Formula & Symmetry & Theory & Mean Ga–neighbor distance (14 nearest neighbors) [angstrom] & Mean Al–neighbor distance (14 nearest neighbors) [angstrom] \\
\hline
Ru$_{3}$Pd$_{3}$Al$_{4}$Ga$_{2}$ intermetallic & #12 & r²SCAN & 2.791 & 2.786 \\